Ir1 V7 (Im3̄m, cubic) by DFT-r2SCAN => theoretical bandgap energy 0.00 eV
Al2 Ni9 Si1 (P4/mmm, tetragonal) by TASK => theoretical bandgap energy 0.00 eV
Ga1 I2 (C2, monoclinic), (1 0 0) surface plane, d_slab = 12.4 Å by HSE12s => theoretical bandgap energy 3.40 eV
MgY5Sc4 (P4/mmm), (110) surface, 4.9 Å film by HISS => theoretical bandgap energy 0.00 eV
Au3 In2 Pd4 (C2/m, monoclinic), (1 0 0) surface plane, d_slab = 8.3 Å by MVS => theoretical bandgap energy 0.00 eV
Au8Al (C2/m), (100) surface, 17.6 Å film by HISS => theoretical bandgap energy 0.00 eV
RuSbAs (P21/c), (100) surface, 10.8 Å film by DFT (LDA) => theoretical bandgap energy 0.00 eV
Ba4 I5 Sb1 (C2/m, monoclinic) by DFT-HSE06 => theoretical bandgap energy 2.07 eV
Hf1 N5 Ti2 V2 (I4/mmm, tetragonal), (1 1 0) surface plane, d_slab = 6.3 Å by DFT-HSE06 => theoretical bandgap energy 0.00 eV
Sc1 Se1 Te1 (Cmcm, orthorhombic), (0 1 0) surface plane, d_slab = 14.5 Å by SOGGA => theoretical bandgap energy 0.00 eV
L12 ZrAl3 (Pm-3m), (111) surface, 7.1 Å film by DFT-HSE06 => theoretical bandgap energy 0.00 eV; vs experiment: bulk ZrAl3 (tetragonal, I4/mmm): band gap 0 eV (a metal, no gap)
Hg1 K1 Sn1 Te4 Tl1 (I222, orthorhombic) by DFT-HSE06 => theoretical bandgap energy 1.48 eV
Cs4 S1 Se1 (R3̄m, rhombohedral) by DFT-PBEsol (remark: doubtful: it relaxed to a cell whose proportions differ from the given one's by over 8%) => theoretical bandgap energy 1.92 eV
O8 Rb1 (C2/m, monoclinic) by DFT-HSE06 => theoretical bandgap energy 0.00 eV
BaYAgSe3 (Cmcm), (110) surface, 12.1 Å film by HSE12s => theoretical bandgap energy 2.42 eV
O2 Sn1 Zn1 (Pm, monoclinic), (0 1 0) surface plane, d_slab = 11.9 Å by HSE03 => theoretical bandgap energy 1.66 eV